DFT results

cubic Cl$_6$Rb$_2$S [Fm$\bar{3}$m]; r2SCAN+SOC; mean electron mass: 0.57 m_e